{"compound": "bare AlN(10-10) surface", "system": "C atom (bonded to H and 2 C, and to Al of the surface; one of 2 alike) of adsorbed RuCp2 (with a ligand detached from its metal), θ = 1.08 nm⁻²", "method": "r2SCAN ΔSCF on r2SCAN+rVV10 geometries", "remark": "not checked against measurements; partly dissociated, with a bond stretched by over 18%", "core-level C 1s binding-energy shift (relative to C bonded to H, 2 C and Ru in gaseous RuCp2) [eV]": -0.62, "initial-state part of the C 1s shift (relative to C bonded to H, 2 C and Ru in gaseous RuCp2) [eV]": 0.54, "final-state (screening) part of the C 1s shift (relative to C bonded to H, 2 C and Ru in gaseous RuCp2) [eV]": -1.16}
{"compound": "magnesium-doped SiGe (F-43m) with a dopant concentration of 7.3×10²⁰ atoms/cm³ (3.12% of the silicon replaced)", "system": "ordered alloy supercell, periodic charge-neutral doping, pristine r2SCAN lattice constants, SOC not included", "method": "r²SCAN", "remark": "not checked against measurements", "Fermi level below the valence band edge (undoped host with as many holes in jellium) [eV]": 0.447}
{"compound": "rhombohedral LaAlO3", "space_group": "No. 167", "system": "P interstitial migration, path: the lowest for long-range travel, charge -1", "method": "HSE", "remark": "rough, as the host's stress is far from linear; depends on the cell's size; a rival form or path lies close; not checked against measurements", "lowest principal value of the saddle's elastic dipole less the ground state's orientation average (positive if it expands the crystal) [eV]": 0.1, "middle principal value of the saddle's elastic dipole less the ground state's orientation average (positive if it expands the crystal) [eV]": 4.8, "highest principal value of the saddle's elastic dipole less the ground state's orientation average (positive if it expands the crystal) [eV]": 18.9}
{"compound": "shorted capacitor of polar (Pca21) Hf0.5Zr0.5O2 (001) on Ti-ended TiN(111) and under Au(111)", "system": "8 cation planes thick, ordered alloy, rock-salt TiN and fcc Au strained to fit the film, abrupt single-domain model, polarization counted from cubic fluorite, polarized toward the top interface", "method": "PBEsol with a finer k-mesh on r2SCAN+rVV10 geometries", "remark": "the same calculation in HSE06 missed its lab check; an electrode reconstructed", "electron barrier (interface that the polarization points away from) [eV]": 1.06, "electron barrier (interface that the polarization points toward) [eV]": 3.14, "hole barrier (interface that the polarization points away from) [eV]": 3.07, "hole barrier (interface that the polarization points toward) [eV]": 0.99}